DFT results

DFT-PBEsol predicts that cubic Ba$_{2}$ZrTaO$_{6}$ in Fm-3m has a bulk elastic modulus of 178 GPa.

r²SCAN+SOC predicts that trigonal Nb$_{6}$CN$_{2}$(10-10) in P-31m (film thickness 18.4 Å) has a density of electronic states g(E) within roughly 0.2 eV on either side of the Fermi level of 0.529 states/eV per atom.

r²SCAN+rVV10 predicts that the $\mathrm{In_{Mg}}$ defect in cubic Rb$_{2}$MgMnF$_{6}$ in Fm-3m (sublattice concentration 1/4) (remark: doubtful: the run may have ended in a false, metastable or unconverged electronic or spin state) has a total spin magnetic moment of the cell of 21 Bohr magnetons.

DFT (r2SCAN) predicts that tetragonal Fe$_{6}$Co in I4/mmm has a lattice constant a of 2.844 Å, a lattice constant c of 20.07 Å, a density ρ of 8.060 g/cm³, a mean nearest-neighbour distance of 2.460 Å and a minimum interatomic distance of 2.449 Å.